First-principles data

Calculations on Ni1 Se3 Sn1 (#12) with r2SCAN+rVV10 yield a CBM effective mass of 0.43 m0.